First-principles data

With LDA, we obtain for Sb substituting for Se (next to 2 Mg and 2 Zn) in Mg3Zn3S4Se2 [Cm] (1 in 6) a total spin magnetic moment of the cell of 1 Bohr magnetons and a largest atomic spin magnetic moment of 0.676 Bohr magnetons.
With PBEsol, we obtain for a neutral missing Na atom in a sheet of NaTaOCl₄ (28-atom host supercell) a work function of 7.83 eV.
With LDA, we obtain for the (100) facet of orthorhombic LiO₃ [Imm2, orthorhombic] (film thickness 8.2 Å) a DOS within ~0.2 eV of EF of 0.401 states/eV per atom.
Calculations on neutral interstitial B in tetragonal Ga₄BAs₅ [I4̄, tetragonal] (40-atom supercell, elemental reference states) with HSE06 (remark: doubtful: it includes the strain energy of another functional's geometry) yield a ΔEf of 3.70 eV.
Calculations on rhombohedral TiCoAl₂ [R3̄m, rhombohedral] with EAM (force field) (remark: without LO-TO splitting) yield a maximum zone-center phonon frequency (no LO-TO splitting) of 302 cm-1.
Calculations on the (110) surface of Ti3VCo4 [P4/mmm] (6.2 Å film) with PBEsol yield a work function of 4.28 eV.
Calculations on the (010) surface of PbFe2SnO6 [Pmn21] (11.0 Å film) with PBEsol (remark: not the ground state) yield a work function of 4.39 eV.
Calculations on omega-Ta with LAK yield a DOS within ~0.4 eV of EF of 0.885 states/eV per atom.